r2SCAN predicts that AlRu (#141) has a density of electronic states g(E) within roughly 0.2 eV on either side of the Fermi level of 0.849 states/eV per atom, a Fermi velocity averaged over the Fermi surface of 3.419 10⁵ m/s, an isotropically averaged Drude plasma energy of 4.941 eV, an intraband plasma frequency ω_p (E ∥ ab) of 5.317 eV, a Drude ħω_p (c-axis component) of 4.087 eV and an orientation-averaged ρλ product of 9.027 10⁻¹⁶ Ω m². HSE06 gives gamma-TiCu (P4/nmm) (+3% biaxial strain in the (110) plane) a density of electronic states g(E) within roughly 0.2 eV on either side of the Fermi level of 0.476 states/eV per atom, a Fermi velocity averaged over the Fermi surface of 4.695 10⁵ m/s, an energy relative to the unstrained structure of 21.09 meV per atom and an avg. in-plane stress (+ = tension) of 7.378 GPa. LDA gives AlMgZr2 (#47) (on the lattice of Zr2ZnAl) a density of electronic states g(E) within roughly 0.2 eV on either side of the Fermi level of 0.705 states/eV per atom and a Fermi velocity averaged over the Fermi surface of 3.777 10⁵ m/s. HISS gives Sn4CdSeTe4 (#107) a density of electronic states g(E) within roughly 0.2 eV on either side of the Fermi level of 0.041 states/eV per atom. SCAN gives PtIr (#166) (on the lattice of IrRh) a density of electronic states g(E) within roughly 0.2 eV on either side of the Fermi level of 1.101 states/eV per atom and a Fermi velocity averaged over the Fermi surface of 5.663 10⁵ m/s. r2SCAN+SOC gives PtSe (R3m) (+2% biaxial strain in the (0001) plane) a density of electronic states g(E) within roughly 0.2 eV on either side of the Fermi level of 0.459 states/eV per atom, an energy relative to the unstrained structure of 8.477 meV per atom and an avg. in-plane stress (+ = tension) of 3.384 GPa. HSE06 predicts that Sn3Mo2Sb (#42) has a density of electronic states g(E) within roughly 0.2 eV on either side of the Fermi level of 0.321 states/eV per atom. r2SCAN predicts that D03 LaMg3 (remark: doubtful: the k-mesh, or the interpolation on it, may be too coarse) has a density of electronic states g(E) within roughly 0.2 eV on either side of the Fermi level of 0.428 states/eV per atom and a Fermi velocity averaged over the Fermi surface of 6.508 10⁵ m/s. HSE06 gives RuMo2Nb3 (#123) a density of electronic states g(E) within roughly 0.2 eV on either side of the Fermi level of 0.550 states/eV per atom. HSE06 gives NbPtAl2 (P4/mmm) (+0.75% uniaxial strain along [001]) a density of electronic states g(E) within roughly 0.2 eV on either side of the Fermi level of 0.345 states/eV per atom and a Fermi velocity averaged over the Fermi surface of 5.397 10⁵ m/s. r2SCAN predicts that Ti5Ag3 (P-4m2) has a density of electronic states g(E) within roughly 0.2 eV on either side of the Fermi level of 0.968 states/eV per atom and a spin polarization around the Fermi energy of 14.70 %. WC+SOC gives PtBi2 (#225) a density of electronic states g(E) within roughly 0.2 eV on either side of the Fermi level of 0.386 states/eV per atom.